Hg1 Rb1 Te3 Y1 (Cmcm) was studied in r2SCAN + SOC, where its valence spin splitting equals 0.00 meV, its valence spin splitting coefficient α equals 0.00 eV Å, its conduction spin splitting equals 0.00 meV and its conduction spin splitting coefficient α equals 0.00 eV Å.

Within r2SCAN + SOC, Ba1 H2 Se1 Sr1 (Cmcm) is found to have a valence spin splitting of 0.00 meV, a valence spin splitting coefficient α of 0.00 eV Å, a conduction spin splitting of 0.00 meV and a conduction spin splitting coefficient α of 0.00 eV Å.

I2 O6 S1 (C2/c) was studied in r2SCAN + SOC, where its valence spin splitting equals 0.00 meV, its valence spin splitting coefficient α equals 0.00 eV Å, its conduction spin splitting equals 0.00 meV and its conduction spin splitting coefficient α equals 0.00 eV Å.

Within r2SCAN + SOC, C18H20Cu2I2N2O4S2 (P-1) is found to have a valence spin splitting of 0.00 meV, a valence spin splitting coefficient α of 0.00 eV Å, a conduction spin splitting of 0.00 meV and a conduction spin splitting coefficient α of 0.00 eV Å.

C11H20Cl3NO3 (P21) was studied in r2SCAN + SOC, where its valence spin splitting equals 0.00 meV and its conduction spin splitting equals 2 meV.

Within r2SCAN + SOC, Cl7 H15 N6 Ta2 (Cmcm) is found to have a valence spin splitting of 0.00 meV, a valence spin splitting coefficient α of 0.00 eV Å, a conduction spin splitting of 0.00 meV and a conduction spin splitting coefficient α of 0.00 eV Å.

Ca2 O6 Rb2 U1 (C2/m) was studied in r2SCAN + SOC, where its valence spin splitting equals 0.00 meV, its valence spin splitting coefficient α equals 0.00 eV Å, its conduction spin splitting equals 0.00 meV and its conduction spin splitting coefficient α equals 0.00 eV Å.

Within r2SCAN + SOC, Br8 In3 Tl1 (C2/m) is found to have a valence spin splitting of 0.00 meV, a valence spin splitting coefficient α of 0.00 eV Å, a conduction spin splitting of 0.00 meV and a conduction spin splitting coefficient α of 0.00 eV Å.

Tl2Ag2HfSe4 (C2/m) was studied in r2SCAN + SOC, where its valence spin splitting equals 0.00 meV, its valence spin splitting coefficient α equals 0.00 eV Å, its conduction spin splitting equals 0.00 meV and its conduction spin splitting coefficient α equals 0.00 eV Å.

As1 Cd1 F1 Mg1 O4 (C2/c) was studied in r2SCAN + SOC, where its valence spin splitting equals 0.00 meV, its valence spin splitting coefficient α equals 0.00 eV Å, its conduction spin splitting equals 0.00 meV and its conduction spin splitting coefficient α equals 0.00 eV Å.

C16H12Cl4N2O2 (C2/c) was studied in r2SCAN + SOC, where its valence spin splitting equals 0.00 meV, its valence spin splitting coefficient α equals 0.00 eV Å, its conduction spin splitting equals 0.00 meV and its conduction spin splitting coefficient α equals 0.00 eV Å.

Cl2 Pt1 Se2 (C2/m) was studied in r2SCAN + SOC, where its valence spin splitting equals 0.00 meV, its valence spin splitting coefficient α equals 0.00 eV Å, its conduction spin splitting equals 0.00 meV and its conduction spin splitting coefficient α equals 0.00 eV Å.

Cu2TeCl6 (R-3) was studied in r2SCAN + SOC, where its valence spin splitting equals 0.00 meV, its valence spin splitting coefficient α equals 0.00 eV Å, its conduction spin splitting equals 0.00 meV and its conduction spin splitting coefficient α equals 0.00 eV Å.

Within r2SCAN + SOC, Mg(BC4N4)2·2H2O (I-42d) is found to have a valence spin splitting of 0.00 meV and a conduction spin splitting of 0.00 meV.

Within r2SCAN + SOC, TlSnAsF6 (P3) is found to have a valence spin splitting of 0.00 meV, a conduction spin splitting of 50 meV and a conduction spin splitting coefficient α of 0.21 eV Å.

CaRh2O4 (Pnma) was studied in r2SCAN + SOC, where its valence spin splitting equals 0.00 meV, its valence spin splitting coefficient α equals 0.00 eV Å, its conduction spin splitting equals 0.00 meV and its conduction spin splitting coefficient α equals 0.00 eV Å.

Within r2SCAN + SOC, Ca3 Cl8 Pb1 (R-3m) is found to have a valence spin splitting of 0.00 meV, a valence spin splitting coefficient α of 0.00 eV Å, a conduction spin splitting of 0.00 meV and a conduction spin splitting coefficient α of 0.00 eV Å.

C13H9NO2 (P21) was studied in r2SCAN + SOC, where its valence spin splitting equals 0.00 meV and its conduction spin splitting equals 0.00 meV.

Within r2SCAN + SOC, Cs1 H4 N2 Rb1 (Pm) is found to have a valence spin splitting of 0.00 meV, a valence spin splitting coefficient α of 0.06 eV Å and a conduction spin splitting of 0.00 meV.

Within r2SCAN + SOC, vacancy-ordered layered perovskite Cs3Bi2Br9 is found to have a valence spin splitting of 0.00 meV, a valence spin splitting coefficient α of 0.00 eV Å, a conduction spin splitting of 0.00 meV and a conduction spin splitting coefficient α of 0.00 eV Å.

Within r2SCAN + SOC, KH7C3O3 (C2/m) is found to have a valence spin splitting of 0.00 meV, a valence spin splitting coefficient α of 0.00 eV Å, a conduction spin splitting of 0.00 meV and a conduction spin splitting coefficient α of 0.00 eV Å.

Cu2 O1 (Cmcm) was studied in r2SCAN + SOC, where its valence spin splitting equals 0.00 meV, its valence spin splitting coefficient α equals 0.00 eV Å, its conduction spin splitting equals 0.00 meV and its conduction spin splitting coefficient α equals 0.00 eV Å.

K1 Li1 S1 (P63/mmc) was studied in r2SCAN + SOC, where its valence spin splitting equals 0.00 meV, its valence spin splitting coefficient α equals 0.00 eV Å, its conduction spin splitting equals 0.00 meV and its conduction spin splitting coefficient α equals 0.00 eV Å.

Within r2SCAN + SOC, Ba1 O21 V8 (P-1) is found to have a valence spin splitting of 0.00 meV, a valence spin splitting coefficient α of 0.00 eV Å, a conduction spin splitting of 0.00 meV and a conduction spin splitting coefficient α of 0.00 eV Å.